monoclinic HfO2 (P21/c, No. 14), Sr–F complex (Sr_Hf–F_i), charge -3, atom: Sr with 7 O at 2.31 to 2.52 Å and 1 F at 2.48 Å, part of the defect | r2SCAN ΔSCF (remark: such values missed their lab check, which had only other elements) | ΔEB(Sr 3d) relative to Sr_Hf (q = -2): 0.10 eV | Sr 3d initial-state CLS vs. Sr_Hf (q = -2): 0.09 eV | final-state screening term in ΔEB(Sr 3d) relative to Sr_Hf(q = -2): 0.01 eV
HfZrO4 (Pc, No. 7), W–O complex (W_Hf–O_i), polar orthorhombic phase, Hf and Zr in alternate (001) planes, charge +1, spin 1/2, about C1 symmetry, nucleus: W with 7 O at 1.91 to 2.10 Å, part of the defect, 1.95 Å from the atom with the most spin | HSE06 (remark: transition-metal guests' couplings missed their lab check; this charge is never the stable one; the PAW potential made test molecules' isotropic parts too large; the isotropic part lacks core polarization; in a test radical the isotropic part was over 25% off the all-electron value) | isotropic component of the ¹⁸³W hyperfine interaction: -32.6 MHz
α-cristobalite SiO2(101) with 4.9 single silanols per nm², band of the antisymmetric C-H stretch of CH3 bonded to Si (6 modes per cell) at the reacting site before the step O-SiMe3* + GaMe3 → O-GaMe2* + SiMe4 (earlier: SiMe3(NMe2) binds at O-H and loses NMe2 as HNMe2), 1.6 nm² cell | r2SCAN+rVV10 (remark: such values missed their lab check in r2SCAN+rVV10) | intensity-weighted ⟨ν̃_harm⟩: 3094 cm⁻¹ | anharmonic frequency (Morse estimate): 2968 cm⁻¹ | harmonic wavenumber after deuteration (H → D): 2288 cm⁻¹
adsorbate-free Ta(110), surface Ta atom (bonded to H and 10 Ta; level with the adsorbate-free surface's top heavy atom; one of 2 alike) beside the adsorbed product of the step SiH4 → SiH3* + H*, adsorbed at a surface density of 0.81 × 10¹⁴ per cm² | RPBE ΔSCF on r2SCAN+rVV10 geometries (remark: its lab check passed, but had no case like this; the product may have lower forms) | Ta 4f7/2 core-level binding energy relative to EF (calibrated against one experimental peak): 21.87 eV | Ta 4f7/2 chemical shift referenced to the substrate's own Ta 4f7/2 line: 0.30 eV
silicon (100)-(2×1) surface whose dimers each carry one NH2 and one H, with NH2 always on the same side of the row, etch step (*Si)2(*SiH)Si(NH2) + HF(g) + HF(g) → (*Si)(*SiH)SiF(NH2) + *SiH + HF(g) (HF breaking the Si-Si back bond, with a second HF as the proton's relay), A_cell = 1.18 nm² | rev-vdW-DF2//r2SCAN+rVV10 (remark: not checked against measurements) | simultaneous adsorption energy of both reactant molecules (below zero when bound): -1.64 eV | relative energy of the separated products (separated reactants = 0): -0.65 eV | E(separated products) − E(separated reactants) at the best site found: -0.81 eV | ΔE (separated reactants → adsorbed products): -1.01 eV
the reaction HfNF3* + H* → HfNF2* + HF* on Hf/N-terminated HfN(100) | optB88-vdW//rev-vdW-DF2 (remark: the same calculation in rev-vdW-DF2 missed its lab check; a much lower path may exist; the saddle is mainly another motion than the bond's breaking; a reactant or product has no intact minimum) | Ea relative to separately adsorbed reactants: 3.47 eV
CH3OH* → CH3O* + H* on Ru(0001) with 3.1 Me-amd per nm², 1.59 nm² cell, Me-amd: N,N'-dimethylacetamidinate | RPBE//rev-vdW-DF2 (remark: it binds differently on the clean surface; the clean surface's cell may differ in width) | ΔEa,app (covered − clean), with gas-phase reference states: 1.13 eV
IrO2 (P42/mnm, No. 136), B at a vacancy trap on the Ir sublattice | PBEsol on rescaled r2SCAN geometries (remark: not checked against measurements) | log10 of the vacancy-to-host-atom ratio at which half of the boron is trapped at 100 °C: -62.4 | log10 of the vacancy-to-host-atom ratio at which half of the boron is trapped at 400 °C: -34.9 | log10 of the vacancy-to-host-atom ratio at which half of the boron is trapped at 800 °C: -22.2
reaction SiN(CH3)2* + H* → HN(CH3)2* + Si* on Sc/Si-terminated ScSi(010) (axes c < a < b) | rev-vdW-DF2 (remark: this method missed its lab check; a lower path, on which other bonds change too, may exist) | Ea relative to separately adsorbed reactants: 1.84 eV
monoclinic Hf0.75Zr0.25O2, space group P21/c, with Si substituted on 3.12% of the cation sublattice, fully relaxed, single Hf23Zr8SiO64 SQS | r2SCAN (remark: not checked against measurements) | E − E_Pca2_1: -56.1 meV per formula unit
the aqueous cleavage of the Si-N bond of SiF2-NH in the ring SiF2NH(SiH2NH)3 (a cluster model of silicon nitride) by HF, 3 further explicit waters, etchant at 1 mol/L, associative path | ωB97M-V/SMD//B3LYP-D4 (remark: this method missed its lab check) | ΔG(INT3, adduct) vs. separated reactants at 25 °C: 8.4 kJ/mol | ΔG for forming the fourth intermediate, an adduct, from the isolated reactants at 25 °C: 6.5 kJ/mol | Gibbs free energy of the fourth transition state (3 H transfers) relative to the separated reactants at 25 °C: 25.5 kJ/mol | ΔG of the fifth intermediate (adduct) vs. separated reactants at 25 °C: -54.2 kJ/mol | free energy of TS5 (Si-N bond breaking) at 25 °C with respect to the separated reactants: -19.0 kJ/mol | relative free energy of the product complex (PC) at 25 °C, with the sum of the isolated reactants set to zero: -50.7 kJ/mol
solid C15H39N4SbSi3 (SMILES C[Si](C)(C)[N]1CCN2CC[N]([Si](C)(C)C)[Sb]1[N]([Si](C)(C)C)CC2), R-3 phase, molecular solid, 2 formula units in each primitive cell | r2SCAN-D4//rev-vdW-DF2 (remark: the same calculation in rev-vdW-DF2 missed its lab check on differences between like compounds) | E_sub (no ZPE or thermal corrections): 121.6 kJ/mol | ΔH_sub(298 K): 117.8 kJ/mol | D4 dispersion correction to the static sublimation energy: 89.8 kJ/mol
rock salt AlN with Sr on 8.33% of the cation sites and Si on 8.33% of the cation sites, stress-free, one quasi-random Al40Sr4Si4N48 cell | r2SCAN+rVV10 (remark: not checked against measurements) | lattice parameter a: 4.183 Å
amorphous InZnO_x (In/Zn = 2/1), In atom (bonded to 6 O; 2.56 Å from the defect) at interstitial H (charge -1; as a hydroxyl; nearest metals Zn at 2.5 Å, In at 2.6 Å, In at 2.6 Å, Zn at 2.7 Å and In at 2.9 Å) | r2SCAN (remark: such values missed their lab check, which had only other elements; a learned potential made the glass; it may ionize in a larger cell; metals trap two of the electrons, and in HSE06 such forms are almost never as stable as charge +1; includes a lasting rearrangement of the glass) | indium-115 quadrupolar coupling C_Q: -125 MHz | asymmetry ηQ of the quadrupole coupling tensor: 0.80
2H-AlN, Mo substituting for Al, charge -1, spin 2, about C1 symmetry, nucleus: Mo with 4 N at 2.11 to 2.18 Å, part of the defect and with the most spin | PBEsol on HSE06 geometries | net spin within the atom's Voronoi cell: 2.641 electrons
adsorbate-free Cu(110), gain peak (mostly the symmetric C-H stretch of CH3 bonded to N) in the infrared difference spectrum (after less before, reacting groups only, field normal to the surface, 20 cm-1 line width) of the step SiMe3(NMe2) → SiMe3* + NMe2*, 1.1 nm² per periodic cell | r2SCAN+rVV10 (remark: not checked against measurements; the product may have lower forms) | gain in integrated IR intensity per cell, taken as that of one line of matching height: 21 km/mol